First-principles data

[BLYP] CuS (copper(II) sulphide) [Fm-3m]: density of states within about 0.4 eV of the Fermi level = 0.607 states/eV per atom, highest zone-centre vibration of the computed cell = 259.7 cm⁻¹
[r2SCAN+rVV10] Zr2SSe2Te [P3m1], cell parameters taken from Ge2SSe2Te: lowest optical phonon at the zone centre (negative if imaginary) = 28.06 cm⁻¹
[PET-OMat-S (machine-learned potential)] Cu3Ni3Sn2 [Fmmm], biaxially strained by -1.5% in the (100) plane: energy relative to the unstrained cell = 2.194 meV/atom, mean in-plane stress, positive in tension = -1.879 GPa
[r²SCAN] CoNiMn2 [P4/mmm]: volume = 12.0 Å³/atom
[r²SCAN] D022 VPt3 (remark: without LO-TO splitting): top optical phonon = 193 cm-1
[MACE-MPA-0 (machine-learned potential)] BaY2Se3 [P-3m1] (remark: without LO-TO splitting): top optical phonon = 175 cm-1
[r²SCAN] Zn4SeSPo2 [I-4]: volume = 25.9 Å³/atom
[PBEsol] TaNbPd2 [P4mm]: lowest optical phonon at the zone centre (negative if imaginary) = 132.2 cm⁻¹